Simulation summary

MS-PBEl gives the (10-10) surface of YRhZn (P-62m) (6.1 Å film) (remark: doubtful: it includes the strain energy of another functional's geometry) a surface energy of 1.4 J/m².

r2SCAN meta-GGA predicts that Zn6TeS5 (P31m) has a mean electron mass of 0.19 electron masses.

DFT (PBEsol) gives Au3InSb (Pmmn) a volume of 21 Å³ per atom.

sX-LDA gives CuPdBa2N (P4/mmm) a density of states within about 0.4 eV of the Fermi level of 0.176 states/eV per atom.